DFT results

With PBEsol, we obtain for Zr3Al (Pmmn) (remark: doubtful: the average over energy may be far from the value at the Fermi level itself, and can even change the other way) a density of states within about 0.2 eV of the Fermi level of 0.891 states/eV per atom. Calculations on Ti2TaBi (P4/mmm) with PBEsol yield a density of states within about 0.2 eV of the Fermi level of 0.756 states/eV per atom, a mean Fermi velocity of 3.391 10⁵ m/s, a shear modulus (Hill average) of 68.92 GPa, a Young's modulus (Hill average) of 176.3 GPa, an elastic constant C11 of 215.1 GPa and an elastic constant C12 of 105.0 GPa. Calculations on Sc3Pd2Ni (P4/mmm) with HSE06 yield a density of states within about 0.2 eV of the Fermi level of 0.506 states/eV per atom. Calculations on Ba2SrNa (P4mm) (on the lattice of Ba2SrCa) with r2SCAN+SOC yield a density of states within about 0.2 eV of the Fermi level of 1.221 states/eV per atom and a mean Fermi velocity of 2.839 10⁵ m/s. Calculations on Ti2ZrMo2 (R-3m) with PBEsol yield a density of states within about 0.2 eV of the Fermi level of 1.307 states/eV per atom, a shear modulus (Hill average) of 52.01 GPa, a Young's modulus (Hill average) of 140.2 GPa, an elastic constant C11 of 226.2 GPa, an elastic constant C12 of 137.8 GPa and an elastic constant C13 of 100.5 GPa. With LDA, we obtain for WIr7 (Fm-3m) a density of states within about 0.2 eV of the Fermi level of 0.690 states/eV per atom. Calculations on TiAg2Au (I4/mmm) with optB88-vdW yield a density of states within about 0.2 eV of the Fermi level of 0.847 states/eV per atom, a mean Fermi velocity of 2.619 10⁵ m/s, a spin polarisation near the Fermi level of 9.03 % and a largest spin moment on one atom of 0.395 μB. Calculations on LaNi2Ge2 (I4/mmm) with AM05 yield a density of states within about 0.2 eV of the Fermi level of 0.825 states/eV per atom. Calculations on YCu3Al2 (Cmmm) with LDA yield a density of states within about 0.2 eV of the Fermi level of 0.391 states/eV per atom. Calculations on TiPdPtGa (F-43m) (using the TiPdNiGa cell parameters) with HSE12s yield a density of states within about 0.2 eV of the Fermi level of 0.536 states/eV per atom and a mean Fermi velocity of 4.408 10⁵ m/s. With HISS+SOC, we obtain for HfTaIn4 (P4/mmm) (biaxially strained by -2% in the (001) plane) a density of states within about 0.2 eV of the Fermi level of 0.314 states/eV per atom, an energy relative to the unstrained cell of 12.05 meV/atom and a mean in-plane stress, positive in tension of -4.657 GPa. With r2SCAN, we obtain for YV2Ge2 (I4/mmm) a density of states within about 0.2 eV of the Fermi level of 0.355 states/eV per atom, a Drude plasma energy (mean over directions) of 3.152 eV, a Drude plasma energy (in the basal plane) of 3.788 eV, a resistivity times mean free path, ρλ (mean over directions) of 22.84 10⁻¹⁶ Ω m², a resistivity times mean free path, ρλ (in the basal plane) of 16.07 10⁻¹⁶ Ω m² and a resistivity times mean free path, ρλ (along c) of 144.9 10⁻¹⁶ Ω m². With optB88-vdW, we obtain for ZrTi2Se6 (R-3) a density of states within about 0.2 eV of the Fermi level of 0.226 states/eV per atom. With MS-PBEl, we obtain for Mo2CrMn3 (R-3m) (+0.5% biaxial strain in the (0001) plane) a density of states within about 0.2 eV of the Fermi level of 1.321 states/eV per atom, an energy relative to the unstrained cell of 0.512 meV/atom and a mean in-plane stress, positive in tension of 2.021 GPa. With vdW-DF-cx, we obtain for Si2C (disilicon carbide) (I-4m2) a density of states within about 0.2 eV of the Fermi level of 0.209 states/eV per atom. Calculations on Ta2NbAsN2 (Amm2) with LDA (VWN) yield a density of states within about 0.2 eV of the Fermi level of 0.089 states/eV per atom.